formula  case  theory  remark  result
amorphous InGaZnO_x (In/Ga/Zn molar ratio 1/1/4)  Zn atom (bonded to 4 O at 1.96 to 2.03 Å), no defects, quench #3  r²SCAN with semicore states  such values missed their lab check; a learned potential made the glass  ⁶⁷Zn NMR quadrupolar coupling parameter C_Q 18.9 MHz
one Hf atom on free-standing pristine monolayer 1H-NbS2  at the transition state for passing through  rev-vdW-DF2  -  vertical distance from the sheet midplane 0.62 Å; net Bader charge of Hf 1.80 e; Hirshfeld spin moment of Hf 0.00 Bohr magnetons; spin moment of the whole cell (N↑ − N↓) 0 Bohr magnetons; shortest Hf–S distance d_min 2.38 Å; shortest Hf–Nb distance d_min 2.84 Å
amorphous InGaZnO_x (In/Ga/Zn molar ratio 2/2/1)  In atom (bonded to 6 O; to 5 O without the defect; 2.66 Å from the defect) at interstitial H (charge -1; as a hydroxyl; nearest metals Zn at 2.6 Å, In at 2.7 Å, In at 2.8 Å, In at 3.0 Å and Ga at 3.2 Å)  HSE06 on r²SCAN geometries  such values missed their lab check, which had only other elements; a learned potential made the glass; metals trap two of the electrons, and in HSE06 such forms are almost never as stable as charge +1; includes a lasting rearrangement of the glass  ¹¹⁵In nuclear quadrupole coupling constant (C_Q) -167 MHz
hydrogen transfer from adsorbed Ta(NH3) to the N-terminated ε-TaN(10-11) surface to form adsorbed Ta(NH2)  -  rev-vdW-DF2  the barrier may be too low, as DFT didn't follow the whole path  N–H distance in the transition state, breaking bond 1.31 Å; ν_imag of the transition state (magnitude, slab frozen) 1185 1/cm; net atomic Bader charges summed over the adsorbate in the transition state 0.79 e; ZPE(TS) − ZPE(reactant state) -0.17 eV
layered hexagonal (held flat) Al0.67Sc0.33N with In on 16.7% of the cation sites  stress-free, one quasi-random Al24Sc16In8N48 cell  HSE06 on r²SCAN+rVV10 geometries  this method missed its lab check  theoretical electronic band gap (counting any defect levels) 3.0 eV
substitutional Mo (Ni site) at the (110) twin boundary of NiSi in the MnP structure  solute concentration per unit boundary area: 1.47 nm⁻²  DFT-r2SCAN  not checked against measurements  most-stable-site segregation energy, bulk NiSi same-site reference, negative when bound -0.42 eV
AlF adsorbed on Ir(111)  -  rev-vdW-DF2  -  shortest Al–Ir bond length between adsorbate and surface 2.49 Å; Al-F bond length of the adsorbed species 1.65 Å
an isolated pair of neutral V and Cd atoms  lowest electronic state found, relative to the separate atoms  scalar-relativistic PBE0  not checked against measurements  pair interaction energy at an interatomic distance of 1.2 Å 62.18 eV; pair interaction energy at an interatomic distance of 1.3 Å 41.89 eV; pair interaction energy at an interatomic distance of 1.4 Å 28.23 eV; pair interaction energy at an interatomic distance of 1.5 Å 19.15 eV; pair interaction energy at an interatomic distance of 1.6 Å 13.07 eV; pair interaction energy at an interatomic distance of 1.8 Å 6.107 eV